{"compound": "Zn2Si2P3Sb", "space_group": "#5", "method": "AM05", "computed band gap [eV]": 0.9}
{"compound": "MgAuTa2", "space_group": "#123", "method": "HSE06", "computed band gap [eV]": 0.0}
{"compound": "Cd2Mg2SSe3", "space_group": "Amm2", "method": "r²SCAN-L", "volume [Å³/atom]": 27}
{"compound": "MgNiTh2N4", "space_group": "Pmm2", "method": "PBEsol", "density of states within about 0.2 eV of the Fermi level [states/eV per atom]": 0.254}
{"compound": "PbSn2Au3", "space_group": "#155", "method": "HSE06", "computed band gap [eV]": 0.0}
{"compound": "In3Al4P4As3", "space_group": "R3m", "method": "PBEsol", "lowest optical phonon at the zone centre (negative if imaginary) [cm⁻¹]": 32.29}
{"compound": "AlGa3As3Sb", "space_group": "#160", "method": "LDA", "elastic constant C44 [GPa]": 36.05, "Poisson's ratio (Hill average)": 0.256, "Vickers hardness (empirical estimate) [GPa]": 5.948, "longitudinal speed of sound in a polycrystal [km/s]": 4.844, "transverse speed of sound in a polycrystal [km/s]": 2.776, "elastic Debye temperature [K]": 319.8}
{"compound": "SrN3I", "space_group": "#11", "method": "PET-MAD-S 1.6+D3(BJ) (machine-learned potential)", "remark": "without LO-TO splitting", "top optical phonon [cm-1]": 2136}
{"compound": "RbSbO2", "space_group": "C2/c", "method": "DD-PBE0", "computed smallest direct gap [eV]": 4.106}
{"compound": "Al2TeSBr2", "space_group": "P-1", "method": "HSE06+D3", "highest zone-centre vibration of the computed cell [cm⁻¹]": 493.9}
{"compound": "La2CCl2", "space_group": "#164", "method": "HSE06+D3(BJ)", "computed smallest direct gap [eV]": 1.054, "hole mass (harmonic mean over directions) [m_e]": 1.953, "shear modulus (Hill average) [GPa]": 22.10, "Young's modulus (Hill average) [GPa]": 56.49, "elastic constant C11 [GPa]": 103.8, "elastic constant C12 [GPa]": 42.08}
{"compound": "Pt4Pd3Au5", "space_group": "Cm", "method": "PBEsol", "bulk modulus [GPa]": 219}